Simulation summary

CaGa₃Y (Cmcm, No. 63) by DFT (r2SCAN) => reflectance at 450 nm 42 %, reflectance at 550 nm 50 %, reflectance at 633 nm 44 %, reflectance at 650 nm 44 %
CaCuMg₆O₈ (P4/mmm, No. 123) by r2SCAN+U => reflectance at 450 nm 9 %, reflectance at 550 nm 7 %, reflectance at 633 nm 7 %, reflectance at 650 nm 6 %